Computed values

[HISS] HfZrO4 (space group Pc), La on Zr's site next to a vacancy of O, on the O site with 1 Hf + 2 Zr neighbours at a mean 2.11 Å, net spin 1 μB at charge -2 and 0 μB at charge -3 (remark: one charge is never the lowest (negative U)): mass-weighted structural difference ΔQ = (Σ mi ΔR_i²)^½ between charge states -2 and -3 = 2.65 amu^½ Å, ΔR_max between charge states -2 and -3 = 0.16 angstrom
[HISS] GaN, sulfur–tin complex (S_N–Sn_Ga), overall spin moment 0 μB when the defect charge is +2, 1 μB when it is +1, metastable arrangement when it is +2 (remark: the pair isn't bound at some charges): mass-weighted structural difference ΔQ = (Σ mi ΔR_i²)^½ between charge states +2 and +1 = 3.34 amu^½ Å, ΔR_max between charge states +2 and +1 = 0.26 angstrom
[DD-r2SCAN] monoclinic HfO2 (space group P21/c), Sr on Hf's site next to a vacancy of O, on the O site with 3 Hf neighbours at a mean 2.08 Å, net spin 0 μB at charge 0 and 1 μB at charge -1: mass-weighted structural difference ΔQ = (Σ mi ΔR_i²)^½ between charge states 0 and -1 = 3.58 amu^½ Å, ΔR_max between charge states 0 and -1 = 0.34 angstrom
[HISS] β-Si₃N₄, aluminum–silicon complex (Al_Si–Si_N), 3-fold Si-coordinated N site, mean distance 1.73 Å, total magnetic moment 0 μB for q = 0 and 1 μB for q = -1, metastable configuration for q = -1 (remark: one charge is never the lowest (negative U); the pair isn't bound at some charges): mass-weighted structural difference ΔQ = (Σ mi ΔR_i²)^½ between charge states 0 and -1 = 3.60 amu^½ Å, ΔR_max between charge states 0 and -1 = 0.58 angstrom
[DFT-HSE06] N vacancy in the vicinity of the a-Si₃N₄/a-Al₂O₃ interface, 1.2 Å deep in the a-Si₃N₄ layer measured from interface 2, bonded to 3 Si (remark: one site in one model; the defect moves or rebonds away from this site; this method missed its lab check; includes rebonding): mass-weighted atomic displacement on charge capture or emission, ΔQ (+1/-1) = 12.3 amu^½ Å
[DD-r2SCAN] 4H-SiC (space group No. 186), silicon–oxygen complex (Si_C–Oᵢ), at the h site of C, total magnetic moment 1 μ_B for q = -1 and 0 μ_B for q = -2 (remark: one charge is never the lowest (negative U)): mass-weighted structural difference ΔQ = (Σ mi ΔR_i²)^½ between charge states -1 and -2 = 1.99 amu^½ Å, ΔR_max between charge states -1 and -2 = 0.25 angstrom
[DFT-HSE06] an In vacancy near the interface of HfO2 on In-terminated InAs(001), 3.5 Å into the InAs from interface 2, the lower cation-terminated (001) face of InAs against HfO2, at a site bonded to 4 As (remark: one site in one model; one charge is only metastable; a nearby site is lower; a lower state of another sort isn't counted; not converged with the cell's size; this method missed its lab check; includes rebonding): mass-weighted atomic displacement on charge capture or emission, ΔQ (-1/-3) = 21.7 amu^½ Å
[DFT-HSE06] sapphire (Al₂O₃), lanthanum–vacancy complex (La_Al–Vac_O), μ_tot(q = +1) = 1 μB, μ_tot(q = 0) = 0 μB: mass-weighted structural difference ΔQ = (Σ mi ΔR_i²)^½ between charge states +1 and 0 = 2.01 amu^½ Å, ΔR_max between charge states +1 and 0 = 0.18 angstrom
[DD-r2SCAN] A-type La₂O₃, carbon dopant on a lanthanum site (C_La), overall spin moment 1 μB when the defect charge is 0, 0 μB when it is -1, metastable arrangement when it is 0 (remark: it has rearranged away from the named sites; one charge is never the lowest (negative U)): mass-weighted structural difference ΔQ = (Σ mi ΔR_i²)^½ between charge states 0 and -1 = 5.55 amu^½ Å, ΔR_max between charge states 0 and -1 = 0.87 angstrom
[DFT-r2SCAN] Si, bismuth–nickel complex (Bi_Si–Niᵢ), μ_tot(q = +1) = 0 μB, μ_tot(q = 0) = 1 μB (remark: the pair isn't bound at some charges; depends on the cell's size): mass-weighted structural difference ΔQ = (Σ mi ΔR_i²)^½ between charge states +1 and 0 = 0.51 amu^½ Å, ΔR_max between charge states +1 and 0 = 0.04 angstrom
[DD-r2SCAN] AlN, antimony dopant on a nitrogen site (Sb_N), overall spin moment 0 μB when the defect charge is +4, 1 μB when it is +3, metastable arrangement when it is +3 (remark: one charge is never the lowest (negative U); the spin is unsure; an unsure charge correction): mass-weighted structural difference ΔQ = (Σ mi ΔR_i²)^½ between charge states +4 and +3 = 5.51 amu^½ Å, ΔR_max between charge states +4 and +3 = 0.43 angstrom
[DD-r2SCAN] rutile (TiO₂), zinc dopant on a titanium site (Zn_Ti), μ_tot(q = -1) = 1 μB, μ_tot(q = -2) = 0 μB (remark: one charge is never the lowest (negative U); depends on the cell's size): mass-weighted structural difference ΔQ = (Σ mi ΔR_i²)^½ between charge states -1 and -2 = 3.18 amu^½ Å, ΔR_max between charge states -1 and -2 = 0.26 angstrom